Calculated properties

| Formula | Case | Method | Remark | ⁷⁵As NQCC [MHz] |
|---|---|---|---|---|
| GaAs | P substituting for Ga, charge +1, spin 1/2, about C3v symmetry, nucleus: As with 4 Ga at 2.45 Å, 7.99 Å from the atom with the most spin, mean of 6 alike | PBEsol on HSE06 geometries | rough, as it's sensitive to the k-mesh | 7.36 |